{"formula": "monoclinic gallium oxide", "case": "phosphorus atom occupying an oxygen lattice site, charge 0, spin 1/2, on the O site with 3 Ga at a mean 1.91 Å, about Cs symmetry, nucleus: Ga with 6 O at 1.94 to 2.08 Å, 4.51 Å from the atom with the most spin, mean of 2 alike", "xc": "PBEsol on HSE06 geometries", "remark": "this charge is never the stable one", "C_Q(⁶⁹Ga) [MHz]": 10.9, "spin density integrated over the atom's Voronoi cell [electrons]": 0.004}
{"formula": "CF2 on the Si(100)-(2×1):Cl surface, one Cl on every dimer atom", "case": "undissociated, 0.85 molecules/nm²", "xc": "CCSD(T)-corrected RPA+rSE//r2SCAN+rVV10", "remark": "not checked against measurements; at best metastable, as a reacted form is lower in r2SCAN+rVV10", "adsorption energy, negative when adsorption is favourable [eV]": -0.12}